## aqueous SiF₃-N(CH₃)SiH₃ + H₃PO₄ reaction (Si–N cleavage, SiCN cluster model), microsolvated by 3 extra waters, 1 mol/L etchant, associative route
ωB97M-V/C-PCM//B3LYP-D4 results
remark: this method missed its lab check
Gibbs energy of the third intermediate relative to the separated reactants (adduct, 25 °C): -33.2 kJ/mol
Gibbs energy of the product complex relative to the separated reactants (25 °C): -60.7 kJ/mol

## Mo-O bond breaking by HF₂⁻(aq) in MoO₃ modeled as a MoO₂(OH)-OMoO₂OH cluster, 2 extra explicit H2O, [etchant] = 1 M, incoming ligand coordinates to the metal first
ωB97M-V/C-PCM//B3LYP-D4 results
remark: this method missed its lab check; includes the metal's uptake of water; the metal may hold too few waters; forms with a further bridge, which can be much lower, were left out
Gibbs energy of the third intermediate relative to the separated reactants (with the bond whole and a new group other than water on the metal, 25 °C): -63.1 kJ/mol
Gibbs energy of the fourth transition state relative to the separated reactants (Mo-O breaks, 25 °C): -32.6 kJ/mol
Gibbs energy of the product complex relative to the separated reactants (25 °C): -66.9 kJ/mol